Calculated properties

According to r2SCAN, MgIn2HfO6 (R3) has a calculated band gap of 3.24 eV.
According to MS2, tetragonal HfTaCu (I4mm) has a calculated band gap of 0.00 eV.
At the HSE12s level, monoclinic Rh2Co3Ni (C2/m) (+2% [001] uniaxial strain, lateral dimensions fixed) shows a calculated band gap of 0.00 eV.
When unstrained SrS (Fm-3m) is measured, the band gap is 4.1 eV (298 K). At the WC level, NaCl-type SrS (+1.6% [111] uniaxial strain, lateral dimensions fixed) shows a calculated band gap of 2.39 eV.
According to CAM-B3LYP, trigonal In2Ga2PAs3 (P3m1) has a calculated band gap of 2.73 eV.
At the HSE06 level, triclinic TlTeH (P-1) (biaxially strained by -0.8% in the (100) plane) shows a calculated band gap of 0.28 eV.
At the HSE06 level, cubic ZrNbVW (F-43m) (lattice fixed to that of TiNbVW) shows a calculated band gap of 0.00 eV.
According to sX-LDA, tetragonal CsHI2 (I4/mcm) has a calculated band gap of 4.23 eV.